DFT results

[DFT (PBEsol)] SrVS3 (Cmc2_1, #36): magnetic moment per atom = 0.10 μB/atom